{"compound": "orthorhombic Rb2Zn3GeP4", "space_group": "C222, No. 21", "method": "r2SCAN", "energy spacing of the two uppermost valence bands [eV]": 0.00}
{"compound": "orthorhombic V15Au intermetallic", "space_group": "Pmmm, No. 47", "method": "r2SCAN", "DOS(EF) [per eV per atom]": 1.08}
{"compound": "monoclinic Hg2AsCl2", "space_group": "C2/m, No. 12", "method": "r2SCAN + spin-orbit coupling", "magnitude of the valence-band spin splitting [meV]": 0.00, "linear-in-k valence-band spin-splitting parameter [eV Å]": 0.00, "conduction-band spin splitting [meV]": 0.00, "conduction-band spin-splitting constant α [eV Å]": 0.00}
{"compound": "monoclinic La3Pd4Sn7 intermetallic", "space_group": "C2/m, No. 12", "method": "r2SCAN", "minimum Pd–Sn interatomic distance [Å]": 2.65, "minimum La–Pd interatomic distance [Å]": 3.25, "minimum La–Sn interatomic distance [Å]": 3.30}